ScCu$_2$GaO$_4$ [P-3m1, trigonal], neutral Ga-on-Sc antisite defect (Ga$_{Sc}$), vs. pure elements, 32 atoms/cell
functional: SevenNet-0 (machine-learned potential)
E$_{form}$: 4.1 eV

Al$_2$InGa$_3$Sb$_6$ [Cm, monoclinic], neutral Sb-on-Ga antisite defect (Sb$_{Ga}$) (site 2 of 2), vs. pure elements, 36 atoms/cell
functional: r2SCAN+D4
remark: doubtful: it includes the strain energy of another functional's geometry
E$_{form}$: 1.8 eV